We ran r²SCAN on the Y(Zr)–H(i) complex in zirconium silicate (ZrSiO4) in #141 (ground-state structure at each charge state q) (remark: the pair may not be bound; not checked against measurements) and found that its minimum eigenvalue of the elastic dipole tensor P(q = -2), electron chemical potential at the VBM (positive for a defect that expands the host) is 10.0 eV, its intermediate principal value of the elastic dipole tensor (positive = expansive) for charge state -2, Fermi level at the VBM is 16.6 eV and its highest principal component of the elastic dipole tensor, P_max (charge state -2, Fermi level at the valence band maximum, positive for expansion of the host) is 25.3 eV.

We ran r²SCAN on a Zn atom (bonded to 4 O; 3.34 Å from the defect) at an O vacancy holding one H (charge +1; as H on metal; the missing O was bonded to 1 Ga and 3 Zn; nearest metals Zn at 1.7 Å, Zn at 2.1 Å, Zn at 2.2 Å, Ga at 3.0 Å and Zn at 3.4 Å) in non-crystalline Ga-Zn oxide of metal composition Ga:Zn = 1:5 (remark: not checked against measurements; a learned potential made the glass; without the cell's charged background, about 0.2 eV higher per unit of positive charge; with the core hole its sign may differ) and found that its Zn 1s binding energy shift without final-state effects, relative to the Zn average in the defect-free film is -0.02 eV and its initial-state Zn 1s core-level binding energy shift relative to the same atom in the defect-free structure is -0.05 eV.